DFT results

crystal & space group & case & method & remark & result \\
\hline
low-density amorphous InGaZnO$_{4}$ (5.24 g/cm³) & - & In atom (bonded to 5 O at 2.10 to 2.14 Å), sample 7, generated by quenching, no defect introduced & HSE06 on r²SCAN geometries & such values missed their lab check, which had only other elements; a learned potential made the glass & QCC C_Q for In-115 190 MHz \\
α-quartz SiO2 & P3221 & interstitial Si, net spin 1 μB at charge +3 and 0 μB at charge +2 & HSE06 hybrid DFT & one charge is never the lowest (negative U); an unsure charge correction; such values missed their lab check & Franck–Condon energy E$_{FC}$ in final charge state +3, from the ground-state geometry of initial charge state +2 1.86 eV; mean number of phonons emitted (Huang–Rhys factor) on relaxing in charge state +3 from the charge +2 geometry 44; effective phonon energy ħΩ in charge state +3, along the +3/+2 configuration coordinate 37 meV; Franck–Condon energy E$_{FC}$ in final charge state +2, from the ground-state geometry of initial charge state +3 1.77 eV; mean number of phonons emitted (Huang–Rhys factor) on relaxing in charge state +2 from the charge +3 geometry 52; effective phonon energy ħΩ in charge state +2, along the +3/+2 configuration coordinate 29 meV \\